crystal & symmetry & case & method & remark & result \\
\hline
non-crystalline Ga-Zn oxide of metal composition Ga:Zn = 2:1 & - & O atom (bonded to 2 Ga and 1 Zn at 1.83 to 2.11 Å), defect-free, melt-quenched sample 7 & r2SCAN with semicore states & such values missed their lab check; a learned potential made the glass & C_Q(¹⁷O) -5.56 MHz \\
substitutional Ag on the Ni site in amorphous Ni$_{50}$Zr$_{50}$ & - & site-averaged & PBEsol on r2SCAN geometries & not checked against measurements; a learned potential made the glass; only 2 sites gave a value & substitutional formation energy referenced to bulk Ag and bulk Ni 1.14 eV \\
clean GaAs(001)-c(4×4)β, strained by +3.0% in its plane & - & neutral Zn atom on Ga's site, in-plane supercell area 1.35 nm² & RPBE//r2SCAN+rVV10 & r2SCAN+rVV10 missed its lab check; a carrier lies partly on the slab's underside; may include the trapping of the dopant's carrier & segregation energy from the ninth to the third atomic layer (negative if favorable) -0.25 eV; fifth-layer segregation energy relative to the ninth atomic layer (negative if favorable) -0.06 eV; ΔE$_{seg}$, 9th → 7th atomic layer (< 0 if favourable) -0.01 eV \\
gaseous Ti(NMe2)2(OH) & - & name: bis(dimethylamido)(hydroxo)titanium & G0W0@ωB97X-D3(BJ)//ωB97X-D3(BJ) & not checked against measurements & binding energy of occupied level 7, counted from the highest, with levels of like energy grouped 11.4 eV; binding energy of occupied level 8, counted from the highest, with levels of like energy grouped 11.7 eV; binding energy of occupied level 9, counted from the highest, with levels of like energy grouped 12.8 eV; binding energy of occupied level 10, counted from the highest, with levels of like energy grouped 13.1 eV; binding energy of occupied level 11, counted from the highest, with levels of like energy grouped 13.7 eV; binding energy of occupied level 12, counted from the highest, with levels of like energy grouped 14.9 eV \\
IrO$_{2}$ & P4$_{2}$/mnm & vacancy-mediated migration of K, substitutional on the Ir site, paired with an Ir vacancy, chemical potentials limited by the elemental phases or spontaneous vacancy formation, competing compounds neglected & PBEsol on r2SCAN geometries & the same calculation in r2SCAN missed its lab check; a structure wasn't relaxed in its final electronic state; an upper bound; diffusion in real samples may be far faster & diffusion activation energy at the equilibrium vacancy concentration under Ir-rich conditions 6.95 eV; diffusion activation energy at the equilibrium vacancy concentration under O-rich conditions 4.29 eV \\
P63mc phase of AlN incorporating 1.3×10²¹ Pb atoms per cm³ in place of 2.78% of its Al atoms & - & periodically doped with neutral impurities, r2SCAN cell parameters from before doping, excluding SOC & TASK on r2SCAN geometries & not checked against measurements & calculated undoped band-gap energy E$_{g0}$ 5.876 eV; energy separation of filled and empty bands in the doped crystal at the calculated k-points 0.581 eV \\
amorphous 2:3:1 indium-gallium-zinc oxide & - & O atom (bonded to 2 In and 2 Zn; 3.97 Å from the defect) at an O vacancy (charge 0; the missing O was bonded to 2 In, 1 Ga and 1 Zn; nearest metals In at 1.9 Å, Ga at 2.2 Å, Zn at 2.4 Å, In at 2.8 Å and Ga at 3.5 Å) & r2SCAN & such values missed their lab check; a learned potential made the glass & C_Q(¹⁷O) 2.14 MHz; electric-field-gradient (EFG) asymmetry η 0.40 \\
zero-bias junction of FE Hf$_{0.5}$Zr$_{0.5}$O$_{2}$(001) (Pca2_1) with O-terminated IrO$_{2}$(100) on both sides & - & 8 cation planes thick, ordered alloy, rutile IrO2 strained to fit the film, abrupt single-domain model, polarization counted from cubic fluorite, with 1 O removed for each outermost cation at its top interface, polarized toward the top interface, at the interface that the polarization points away from & r2SCAN+rVV10 & not checked against measurements; some inner layers became tetragonal or distorted; an electrode reconstructed; the film reconstructed here & density of atomic contacts across the interface between film-side O and electrode-side Ir 7.6 per nm²; shortest O(film)–Ir(electrode) distance 1.88 Å; ⟨d⟩ of O(film)–Ir(electrode) contacts 1.96 Å; density of atomic contacts across the interface between film-side Zr and electrode-side O 5.0 per nm²; shortest Zr(film)–O(electrode) distance 2.12 Å; ⟨d⟩ of Zr(film)–O(electrode) contacts 2.36 Å \\